| Formula | Space group | Functional | Remark | Highest Γ-point phonon frequency [cm⁻¹] |
|---|---|---|---|---|
| In4NPAs2 | Pm | DFT (PBE) | without LO-TO splitting | 459 |